Calculated properties

At the r2SCAN+rVV10 level, Cd and Cu on each other's sites in Cu2CdSnTe4 (space group I-42m) (charge: 0) shows a ΔE for site exchange of a nearby atom pair of 0.18 eV.

According to r2SCAN with HSE06 band edges, Al on Mg's site in Mg4TiN4 (space group P-1) (site 2i at 0.25 0.74 0.5, in the growth that favours it most) has a formation energy with the Fermi level at midgap of -0.28 eV.

At the DFT (r2SCAN) level, the vacancy-vacancy pair (V_{N}–V_{Ga}) in GaN (remark: a lower state of v_Ga–v_N(+2) may be missing) shows a transition level ε(3+/2+) measured from the VBM of -0.50 eV and a transition level ε(2+/+) measured from the VBM of 0.35 eV.

At the DFT (r2SCAN) level, the (001) surface of La3ONSe2 (space group C2/m) (ending in Se over La, from the bulk band edges) shows an electron affinity of 3.3 eV.

According to r2SCAN+rVV10, the (11-1) face of Ba3Al2Se6 (space group C2/c, monoclinic) (terminated by Se over Ba) has a change in distance of the outermost Se atoms from the slab midplane on relaxation of 0.07 Å.

According to r2SCAN+rVV10 with HSE06 band edges, a selenium dopant on an arsenic site (Se_{As}) in K3AlAs2 (space group P-1, triclinic) (Wyckoff position 2i (0.13, 0.91, 0.54), at the chemical potential limit that most favours the defect) has a charge-state +1 formation energy (EF at the VB maximum) of -0.30 eV, a charge-state 0 formation energy (EF at the VB maximum) of 0.82 eV and a charge-state -1 formation energy (EF at the VB maximum) of 2.31 eV.

At the r2SCAN+rVV10 level, YbBi2 (space group Cmcm, orthorhombic) shows a smallest bismuth–bismuth separation d_min of 3.20 Å and a minimum ytterbium–bismuth bond distance d_min of 3.28 Å.

At the DFT (r2SCAN) level, the (10-1) surface of Fe3Al3Si2 (space group P-1) (ending in FeSi over Al) shows a tensile surface stress τ averaged over in-plane directions of 1.3 N/m.

According to r2SCAN+rVV10 with HSE06 band edges, a fluorine vacancy (V_{F}) in SrBiSe2F (space group P4/nmm, tetragonal) (remark: By its imaginary polar vibration the perfect crystal would distort at 0 K, and these numbers are for the undistorted form) has a transition level ε(+/0) measured from the VBM of 1.00 eV and a donor ionization energy (+/0) of 0.00 eV.

At the r2SCAN+rVV10 with HSE06 band edges level, a dysprosium dopant on a cadmium site (Dy_{Cd}) in MgCdSe2 (space group R3m, rhombohedral) (at the chemical potential limit most favorable to the defect) shows a charge-state +1 formation energy (EF at the VB maximum) of -0.49 eV, a charge-state 0 formation energy (EF at the VB maximum) of 1.78 eV and a charge-state -1 formation energy (EF at the VB maximum) of 4.83 eV.

At the r2SCAN+rVV10 with HSE06 band edges level, a selenium vacancy (V_{Se}) in Mg2TeSe (space group P3m1, trigonal) shows a ZPL energy for electron capture by the +1 charge state of 1.42 eV, a dFC (electron capture, initial charge state +1) of 0.87 eV, an average phonon energy ⟨ħω⟩ for electron trapping at a defect of charge +1 of 19 meV, a S (Huang–Rhys, lower bound) for e⁻ capture at q = +1 of 46.0, a classical barrier height Eb for radiationless electron capture at defect charge +1 of 0.09 eV and a peak emission energy Eem for electron capture at charge +1 (if radiative) of 0.56 eV.

According to r2SCAN+U, the random-alloy phase of Ti2.5V1.5O7 (space group P1, triclinic) has an average magnitude of the local Ti spin moment (atomic spheres) of 0.12 μB and an average magnitude of the local V spin moment (atomic spheres) of 1.59 μB.

According to r2SCAN+rVV10, the (0001) face of Sb2Se3 (space group R-3c, rhombohedral) (terminated by Sb over 3 Se) has a γ_surf of 0.3 J/m2.

At the r2SCAN+rVV10 with HSE06 band edges level, an indium vacancy (V_{In}) in InGa2Te3 (space group C2/m, monoclinic) (at the chemical potential limit most favorable to the defect) (remark: further charges may be stable) shows a charge-state +1 formation energy (EF at the VB maximum) of 1.79 eV, a charge-state 0 formation energy (EF at the VB maximum) of 1.77 eV, a charge-state -1 formation energy (EF at the VB maximum) of 1.85 eV, a charge-state -2 formation energy (EF at the VB maximum) of 3.27 eV and a charge-state -3 formation energy (EF at the VB maximum) of 4.64 eV.

According to DFT (r2SCAN), the (111) face of MoO3 (space group Cmcm, orthorhombic) (terminated by a half-occupied layer of O over O and O, from the bulk band edges) has an electron affinity of 6.3 eV. When MoO3 (Pnma) is measured, the electron affinity is 6.4 eV.

According to r2SCAN+rVV10, Te and Zn on each other's sites in ZnTe (space group F-43m) (charge: 0) has a ΔE for site exchange of a nearby atom pair of 5.56 eV.